Simulation summary

cubic InNiSn intermetallic in #216, neutral antisite Sn on the In sublattice, supercell size: 24 atoms by HSEsol → density of states within about 0.4 eV of the Fermi energy 0.297 states/eV per atom
Nb3S4 in P63/m, Ag substituting for Nb, 1 in 12 by HISS → density of states within about 0.4 eV of the Fermi energy 0.221 states/eV per atom
tetragonal Nb2CrMn intermetallic in #123 by BLYP → density of states within about 0.4 eV of the Fermi energy 0.747 states/eV per atom
La4Sn3 in I-43d, neutral La vacancy, 28-atom cell by r2SCAN → density of states within about 0.4 eV of the Fermi energy 0.661 states/eV per atom
rhombohedral Sr2PtPd3 intermetallic in #166, Zn dopant on a Pt site, 1/4 substitution by LDA → density of states within about 0.4 eV of the Fermi energy 0.473 states/eV per atom
monoclinic zirconium tantalum tungsten carbide (Zr2Ta2WC5) in #12 by r2SCAN+D3(BJ) → density of states within about 0.4 eV of the Fermi energy 0.262 states/eV per atom
orthorhombic magnesium lanthanum palladium arsenide (MgLa2Pd3As4) in #21, Ag dopant on a Pd site (4-fold site), 1/9 substitution by PBEsol → density of states within about 0.4 eV of the Fermi energy 0.317 states/eV per atom
monoclinic Ba2ZnAl2 intermetallic in #12, Hg dopant on a Zn site, 1/7 substitution by r2SCAN → density of states within about 0.4 eV of the Fermi energy 0.710 states/eV per atom
B2 CoAl by rev-vdW-DF2 → density of states within about 0.4 eV of the Fermi energy 0.497 states/eV per atom
rhombohedral Ti2Pt3Cu3 intermetallic in #155 by HSE06 → density of states within about 0.4 eV of the Fermi energy 0.297 states/eV per atom
tetragonal Ag8Sn intermetallic in #139 by LDA (remark: doubtful) → density of states within about 0.4 eV of the Fermi energy 0.267 states/eV per atom
WSi in P4/nmm, As substituting for Si, 1 in 16 by vdW-DF-C09 → density of states within about 0.4 eV of the Fermi energy 0.296 states/eV per atom
trigonal Pu2TaRh9 intermetallic in #164 by PBEsol+D3(BJ) (remark: doubtful: a missing or small moment may come from starting with too little spin, or none) → density of states within about 0.4 eV of the Fermi energy 2.541 states/eV per atom, formation energy referenced to the Pm-3m phases of PuRh3 and TaRh3 17.04 meV per atom
tetragonal RhCo2Ni3Al6 intermetallic in #99, Fe dopant on a Rh site, 1/4 substitution by PBEsol → density of states within about 0.4 eV of the Fermi energy 0.483 states/eV per atom, maximum site-projected spin moment 0.162 μ_B
monoclinic BaGaP2O8 in #12, neutral O vacancy (site 2 of 3), supercell size: 36 atoms by vdW-DF2 → density of states within about 0.4 eV of the Fermi energy 0.482 states/eV per atom
Ba3SrMg8 in P3m1, K substituting for Ba (next to 3 Ba, 12 Mg and 1 Sr), 1 in 9 by r2SCAN → density of states within about 0.4 eV of the Fermi energy 0.737 states/eV per atom
rhombohedral WSiC2 in #160, Ge dopant on a C site (site 3 of 8), x_Ge = 12.5% by PBEsol → density of states within about 0.4 eV of the Fermi energy 0.444 states/eV per atom
tetragonal MgPd9Cu2 intermetallic in #123, Zn dopant on a Cu site, 1/8 substitution by r2SCAN+SOC → density of states within about 0.4 eV of the Fermi energy 0.834 states/eV per atom
orthorhombic Au8AgIn2 intermetallic in #71 by PBEsol → density of states within about 0.4 eV of the Fermi energy 0.323 states/eV per atom
monoclinic hafnium vanadium carbide (Hf6VC7) in #12, neutral C vacancy (site 4 of 4), supercell size: 42 atoms by HSE06 → density of states within about 0.4 eV of the Fermi energy 0.160 states/eV per atom
β-Cr2N in P-31m by HSE06 → density of states within about 0.4 eV of the Fermi energy 0.615 states/eV per atom
tetragonal Hf5In intermetallic in #123 by OFR2 → density of states within about 0.4 eV of the Fermi energy 1.060 states/eV per atom
tetragonal Mg5GaSn intermetallic in #123, Zn dopant on a Ga site, 1/8 substitution by HSE06 (remark: doubtful) → density of states within about 0.4 eV of the Fermi energy 0.233 states/eV per atom
tetragonal ordered Hf0.5Ti0.5VGe in #107 by optB88-vdW → density of states within about 0.4 eV of the Fermi energy 0.641 states/eV per atom